Simulation summary

According to ωB97M-V/SMD//B3LYP-D4, the third transition state along the aqueous OH⁻ etching pathway of silicon, modeled as Si-Si bond cleavage in the Si(SiH3)(OH)2-SiH3 cluster (6 further explicit waters, etchant at 1 mol/L, associative path; at this point: H transfer) has an IAO charge on the central Si atom of 1.52 e and a net atomic charge of the leaving Si from IAO population analysis of -0.07 e. At the ωB97M-V/SMD//B3LYP-D4 level, transition state 4 for F⁻-mediated Si-Ge bond scission in SiF3-Ge(SiH3)3, a cluster model of SiGe, in aqueous solution (3 further explicit waters, etchant at 1 mol/L, associative path; at this point: H transfer) shows an IAO charge on the central Si atom of 2.07 e and a net atomic charge of the leaving Ge from IAO population analysis of -0.59 e. According to ωB97M-V/SMD//B3LYP-D4, the fourth transition state in the aqueous cleavage of the Si-Si bond of SiF3-SiF3 (a cluster model of silicon) by OH⁻ (3 further explicit waters, etchant at 1 mol/L, associative path; at this point: Si-O forms and 2 H transfers) has an IAO charge on the central Si atom of 2.00 e and a net atomic charge of the leaving Si from IAO population analysis of 1.28 e.